When Y3Ge2Si2 (C2/m) is calculated with r²SCAN, the cell length a is 10.64 Å, the lattice parameter b is 4.151 Å, the lattice parameter c is 7.448 Å, the volumetric mass density is 5.229 g/cm³, the mean nearest-neighbor separation is 2.643 Å and the lattice parameter β (conventional cell) is 115.3 degrees.

We ran PBEsol on Hg substituting for In in rock-salt InAs (Fm-3m) (1 in 16) and found that its cell length a is 5.657 Å, its mean dopant–neighbour distance over the 6 closest atoms is 2.842 Å and its ΔV/V (per-atom volumes) is 0.017 %.

When P substituting for N (site 2 of 2) in Ta5CN4 (P-6m2) (1 in 16) is calculated with r²SCAN, the cell length a is 2.981 Å, the lattice parameter c is 14.50 Å, the mean dopant–neighbour distance over the 6 closest atoms is 2.344 Å and the ΔV/V (per-atom volumes) is 2.416 %.

We ran r²SCAN on Pd substituting for Ir (Pd_Ir) (site 3 of 3) in intermetallic La2ScIr4Ga3 (C222) (1-in-12 replacement) and found that its cell length a is 6.020 Å, its lattice parameter b is 6.018 Å, its lattice parameter c is 10.83 Å, its mean dopant–neighbour distance over the 5 closest atoms is 2.685 Å and its ΔV/V (per-atom volumes) is 0.472 %.

When Fe substituting for Ni (Fe_Ni) (6-fold site) in intermetallic HfNiAl (P-62m) (1-in-9 replacement) is calculated with r²SCAN, the cell length a is 6.817 Å, the lattice parameter c is 3.433 Å, the mean dopant–neighbour distance over the 6 closest atoms is 2.458 Å and the ΔV/V (per-atom volumes) is -0.017 %.

When Rh substituting for Ge in α-quartz GeO2 (P3121) (16.7% Rh) is calculated with HSE06, the cell length a is 4.989 Å, the lattice parameter c is 5.952 Å, the mean dopant–neighbour distance over the 4 closest atoms is 1.883 Å and the ΔV/V (per-atom volumes) is 0.600 %.

When BaSiF6 (Fm-3m) is calculated with HSE06, the cell length a is 8.569 Å, the volumetric mass density is 2.950 g/cm³, the mean nearest-neighbor separation is 1.804 Å and the minimum nearest-neighbour distance is 1.692 Å. As measured, BaSiF6 (R-3m) has a density of 4.279 g/cm³ (288 K).

We ran r²SCAN on Fe substituting for W in ZrNbW4 (F-43m) (1 in 16) and found that its cell length a is 7.512 Å, its mean dopant–neighbour distance over the 6 closest atoms is 2.598 Å and its ΔV/V (per-atom volumes) is -1.636 %.